Computed values

[DFT-PBEsol] BaCu2Al, slab model of the (10-10) surface, about 7 Å thick (on the ordered crystal's own axes): calculated band gap = 0.00 eV
[DFT-HSE06] Na5LiO6 (R32): hole mass (harmonic mean over directions) = 2.873 m_e